{"formula": "the reaction RuF5(g) + 5/2 chd(g) → Ru(s) + 5/2 C6H6(g) + 5 HF(g)", "case": "chd: 1,3-cyclohexadiene", "xc": "CCSD(T) with measured sublimation enthalpies", "reaction enthalpy at 298 K [eV]": -6.69}